We ran DFT-r2SCAN on Ti3C2S (P63/mmc) and found that its wavelength of the reflectance dip is 410 nm and its R at the reflectance dip is 39 %.
We ran DFT-HSE06 on SnCuLa3Se7 (P63) and found that its computed minimum vertical gap between the valence and conduction bands is 2.23 eV, its computed band gap with SOC is 2.06 eV and its computed minimum direct band gap with spin-orbit coupling is 2.13 eV.
When InMgTmBr6 (P-31c) is calculated with r2SCAN+rVV10, the electron density-of-states effective mass is 1.2 m0, the conduction band effective density of states N_c at 300 K is 3.2e+19 per cm³, the energy distance from the lowest conduction band to the next is 0.08 eV, the valence-band hole effective mass is 0.78 m0, the hole density-of-states effective mass is 0.78 m0 and the effective density of states in the valence band at 300 K is 1.7e+19 per cm³.
We ran DFT-r2SCAN on IrLa2Si (P21/m) and found that its mean atoms-in-molecules (AIM) charge on La is 1.32 e, its mean atoms-in-molecules (AIM) charge on Ir is -1.96 e and its mean atoms-in-molecules (AIM) charge on Si is -0.67 e.
We ran r2SCAN+U+rVV10 on CoAsO4 (C2/m) and found that its elastic stiffness constant C44 is 149 GPa, its elastic stiffness constant C55 is 90.6 GPa, its elastic stiffness constant C66 is 58.2 GPa, its elastic stiffness constant C15 is -38.8 GPa, its elastic stiffness constant C25 is -35.1 GPa and its elastic stiffness constant C35 is -146 GPa.
When InCaNaBr4 (Imma) is calculated with r2SCAN+rVV10, the effective mass of electrons is 1.40 m0.
When Ir5TaTi6 (Cmmm) is calculated with DFT-r2SCAN, the total DOS at the Fermi energy calculated with SOC is 0.47 per eV per atom and the binding energy per atom relative to free atoms (SOC included) is 6.43 eV per atom.
When 99Ru Mössbauer spectroscopy of PtRuNi2 (P4/mmm) is calculated with DFT-r2SCAN, the Ru IS vs. Ru metal is 0.01 mm/s, the Mössbauer quadrupole coupling of ruthenium is -0.05 mm/s, the electric field gradient (EFG) V_zz at ruthenium nuclei is -0.60 ×10²¹ V/m² and the Ru-site field-gradient asymmetry parameter is 0.00.